First-principles data

α-quartz silicon dioxide (No. 154), point defect Hg_{Si}, q = -1, S = 1/2, approximately C2 symmetry | DFT-HSE06 | spin population summed over all Hg atoms: 0.23 electrons | spin population summed over all O atoms: 0.76 electrons | spin population summed over all Si atoms: 0.01 electrons
β-trisilicon tetranitride, point defect Hg_{Si}, net charge -3, electron spin 1/2, roughly Cs local symmetry | PBEsol on HSE06 geometries (remark: this charge is never the stable one) | spin population summed over all Hg atoms: 0.41 electrons | spin population summed over all N atoms: 0.52 electrons | spin population summed over all Si atoms: 0.07 electrons